Simulation summary

DFT-PBEsol gives Pb₃SnSe₂Te₂ [Imm2, No. 44] a V/N of 30.3 Å³ per atom.